Calculations on GdAuAl2 (space group Cmcm) with r2SCAN yield a largest site-resolved magnetic moment of 7.16 μB, a magnetization of 0.00 T, an unsigned degree of spin polarisation at EF of 0.0 % and a magnetic energy difference ΔE = E_other − EFM (lowest-energy other order) of -21 meV per magnetic atom.
With r2SCANh, we obtain for rhombohedral Ac2SeF4 (space group R3m) a heat of formation of -4.08 eV atom⁻¹.